r²SCAN+rVV10 predicts that BaBi2Te4 [R-3m] has a CBM effective mass of 0.17 m₀.
r2SCAN gives Ba<sub>4</sub>Br<sub>3</sub>H<sub>4</sub>I [I4mm] a V/N of 27 Å³/atom.
HSE06+D3(BJ) gives H3F2 [P1] (at 6 GPa) a computed band gap E<sub>g</sub> of 10.9 eV.
HSE06 predicts that BeCdO<sub>2</sub> [I-42d] (-2% uniaxial strain along [100]) has a computed minimum direct band gap of 3.021 eV.
SevenNet-0 (machine-learned potential) gives Al<sub>2</sub>Co<sub>3</sub>Sc [P4/mmm] a compression modulus of 181 GPa.
MACE-MPA-0 (machine-learned potential) predicts that La3In2Al [P-3m1] has a G<sub>VRH</sub> of 17.50 GPa, a Hill Young's modulus E<sub>H</sub> of 46.79 GPa, an elastic stiffness constant C<sub>11</sub> of 80.90 GPa, an elastic stiffness constant C<sub>12</sub> of 34.13 GPa, an elastic stiffness constant C<sub>13</sub> of 26.09 GPa and an elastic stiffness constant C<sub>33</sub> of 94.80 GPa.
PBEsol gives ordered PdTe<sub>0.25</sub>Se<sub>1.75</sub> [P3m1] a heat of formation of -0.3 eV/atom.
PBEsol predicts that Ag<sub>2</sub>Mo<sub>3</sub>O<sub>16</sub>W<sub>3</sub> [C2] has a D(E) averaged from about 0.4 eV below to about 0.4 eV above E<sub>F</sub> of 0.205 states/eV per atom.
HSE06 predicts that Ba<sub>3</sub>O<sub>6</sub>Sc<sub>2</sub> [I4/mmm] has a computed band gap E<sub>g</sub> of 3.4 eV.
HSE06 predicts that CrB-type ScSi [Cmcm] (at 2.5 GPa) has a V/N of 18 Å³/atom.
PET-MAD-S 1.6 (machine-learned potential) predicts that AlH<sub>6</sub>NaSr [F-43m] (remark: without LO-TO splitting) has a highest-frequency Γ mode without LO–TO splitting of 1591 cm-1.
rev-vdW-DF2 gives 1T-hafnium disulfide a computed minimum direct band gap of 1.833 eV.
HSE06 gives Pt<sub>2</sub>ScSi<sub>2</sub> [C2/m] a D(E) averaged from about 0.2 eV below to about 0.2 eV above E<sub>F</sub> of 0.250 states/eV per atom, a G<sub>VRH</sub> of 68.44 GPa, a Hill Young's modulus E<sub>H</sub> of 181.3 GPa, a Poisson's ratio from the Hill-averaged bulk and shear moduli of 0.325, a polycrystalline longitudinal sound velocity of 5.149 km/s and a shear sound speed (polycrystalline) of 2.623 km/s.
r2SCAN predicts that Co<sub>4</sub>Zn [I4/m] (at 16 GPa) has a ΔV/V of -6.986 %.
HSE06 gives MgMn<sub>6</sub>Se<sub>5</sub>Te<sub>2</sub> [R3m] (on the lattice of MgZn6Se5Te2) a largest atomic spin magnetic moment of 4.556 μB.
PBEsol gives HfNb3C4 [Pm-3m] a compression modulus of 306 GPa.
rVV10 gives Sn3GeS2Se6 [P3m1] (+1.6% biaxial strain in the (0001) plane, other dimensions held) a softest optical mode frequency at q = 0 (negative if unstable) of 14.67 cm-1.
PBEsol predicts that ordered ScSe<sub>0.5</sub>S<sub>0.5</sub> [R3m] has an elastic stiffness constant C<sub>13</sub> of 67.99 GPa, an elastic stiffness constant C<sub>33</sub> of 190.3 GPa, an elastic stiffness constant C<sub>44</sub> of 76.91 GPa, a Poisson's ratio from the Hill-averaged bulk and shear moduli of 0.240, a polycrystalline longitudinal sound velocity of 6.375 km/s and a shear sound speed (polycrystalline) of 3.726 km/s.
PBEsol predicts that CGaW<sub>2</sub> [P6<sub>3</sub>/mmc] (at 6 GPa) (remark: without LO-TO splitting) has a highest-frequency Γ mode without LO–TO splitting of 677 cm-1.
HSE06 gives Ni<sub>2</sub>PdS<sub>4</sub> [Cmmm] (at 6 GPa) a V/N of 15 Å³/atom.
PBEsol predicts that Ag<sub>5</sub>BiF<sub>8</sub> [C2/m] has a heat of formation of -1.3 eV/atom.
r2SCAN gives As<sub>2</sub>Ga<sub>3</sub>In<sub>2</sub>Sb<sub>3</sub> [R3m] (+1% biaxial strain in the (10-10) plane) a strain-induced change in total energy of 1.725 meV/atom and a half-trace of the in-plane stress tensor (compression negative) of 1.013 GPa.
WC predicts that CdSe<sub>3</sub>TeZn<sub>3</sub> [P3m1] has a softest optical mode frequency at q = 0 (negative if unstable) of 14.18 cm-1.
MACE-MPA-0 (machine-learned potential) gives AlIn<sub>2</sub>Sc<sub>3</sub> [P4/mmm] a softest optical mode frequency at q = 0 (negative if unstable) of 66.61 cm-1.
r2SCAN predicts that HfSi<sub>2</sub>Ta [P4/mmm] (on the lattice of HfTaAl2) has an average distance from each atom to its closest neighbor of 2.908 angstrom and a mean distance between the silicon site and the 12 closest atoms of 2.914 angstrom.
HISS gives In5As2Sb3 [Imm2] (-3% biaxial strain in the (001) plane) a V/N of 31 Å³/atom.
r2SCAN gives BiIn<sub>3</sub>O<sub>16</sub>Ta<sub>4</sub> [P1] (remark: doubtful) a reciprocal of the direction-averaged inverse hole effective mass of 3.748 m₀.
HLE17 predicts that beta-magnesium pyrovanadate (+1.6% uniaxial strain along [100]) has a computed band gap E<sub>g</sub> of 2.7 eV.
r2SCAN predicts that Ru<sub>2</sub>TiV [P4/mmm] has a ρ<sub>calc</sub> of 8.993 g/cm³, an average distance from each atom to its closest neighbor of 2.623 angstrom, an avg. distance from V to its 8 NNs of 2.623 angstrom and an avg. distance from Ti to its 8 NNs of 2.623 angstrom.
r2SCAN gives Cu<sub>2</sub>Ga<sub>2</sub>ScY [P-3m1] (at 9 GPa) an a-axis length of 4.170 angstrom, a c-axis lattice parameter of 6.530 angstrom, a ρ<sub>calc</sub> of 6.762 g/cm³, an average distance from each atom to its closest neighbor of 2.572 angstrom, a d<sub>min</sub>(Ga–first shell) of 2.408 angstrom and a d<sub>max</sub> from Ga to its first coordination shell of 2.408 angstrom.
r2SCAN gives Ag2ScBO4 [I-4] a static dielectric constant κ of 10.
MACE-MPA-0 (machine-learned potential) gives CaLaNi [I4mm] a softest optical mode frequency at q = 0 (negative if unstable) of 57.06 cm-1.